Calculations on the complex formed by a Mg dopant on a Zr site and a F dopant on an O site (MgZr–FO) in baddeleyite (ZrO2) (net charge -1, at the O lattice position having 3 Zr atoms 2.05 to 2.16 Å away) with r²SCAN yield a net atomic charge from Bader analysis for one O atom 3.7 Å from the center of the defect of -1.36 e and a net atomic charge from Bader analysis for one Zr atom 4.0 Å from the center of the defect of 2.64 e.

Calculations on an O atom (bonded to H and O, and to Hf of the surface; donating an H bond to O) of intact adsorbed H2O2 on HfO2(-111) (monoclinic, clean surface) (adsorption density 0.76 nm⁻²) with r2SCAN on r2SCAN+rVV10 geometries (remark: at best metastable, as a reacted form is lower; less sure, as electrons probably drifted into a level that the hole pulls down) yield an O Bader charge (core-hole state, incl. hole charge) of -0.41 e and a core-hole-induced increase in the adsorbate's Bader electron count (overestimates CT) of 0.31.

Calculations on an O atom (in O2; bonded to O, and to Si of the surface) of reacted O2 (split into O (on N) and O (on Si)) on non-crystalline Si3N4 with 4.3 F and 4.3 NH terminations per nm² (adsorption density 0.86 nm⁻²) with r2SCAN on r2SCAN+rVV10 geometries (remark: one small patch, and a learned potential made the glass; the surface is metastable, as it has a lower form; other products may be lower) yield a ground-state QTAIM charge of O of -0.94 e.

With r2SCAN on r2SCAN+rVV10 geometries, we obtain for an O atom (in C2H6ClO3Si; bonded to O and Si) of the adsorbed product of the step O-SiMe2Cl* + O3 → O-SiMeCl(OOOMe)* (earlier: SiMe2Cl2 binds at O-H and loses Cl as HCl) on α-cristobalite SiO2(101) slab with single (Q3) silanols at a coverage of 4.9 nm⁻² (adsorption density 0.61 nm⁻²) (remark: the product may have lower forms; less sure, as electrons probably drifted into a level that the hole pulls down) an O Bader charge (core-hole state, incl. hole charge) of -0.46 e and a core-hole-induced increase in the adsorbate's Bader electron count (overestimates CT) of 0.09.

With r2SCAN on r2SCAN+rVV10 geometries, we obtain for a surface O atom (bonded to H and 2 Al, and to Ir of the adsorbate; donating an H bond to O; 0.1 Å above the adsorbate-free surface's top heavy atom; one of 2 alike) beside the adsorbed product of the step O-H* + Ir(acac)3 → O-Ir(acac)2* + Hacac on hydroxylated alpha-phase Al2O3 (0001) with 15.3 × 10¹⁴ bridging OH groups per cm² (adsorption density 0.73 nm⁻²) (remark: the product may have lower forms) a ground-state QTAIM charge of O of -1.36 e, an O Bader charge (core-hole state, incl. hole charge) of -0.90 e and a difference between the highest and lowest initial-state O 1s shifts of like atoms of 0.09 eV.

Calculations on an O atom (bonded to H and C, and to La of the surface; donating an H bond to O) of intact adsorbed MeOH on (0001) face of hexagonal-phase La2O3 after hydroxylation, with OH at an areal density of 10.0 nm⁻² (adsorption density 0.83 nm⁻²) with r2SCAN on r2SCAN+rVV10 geometries (remark: one of several forms of this termination; the surface is metastable, as it has a lower form; a bond of the surface opens) yield a ground-state QTAIM charge of O of -1.27 e.